Calculated properties

Q: What does r²SCAN give for SrLaZn4 (Imm2)?
A: The bulk modulus is 42 GPa.

Q: What does r²SCAN+rVV10 give for CoVSe4 (Cm)?
A: The bulk modulus is 47 GPa.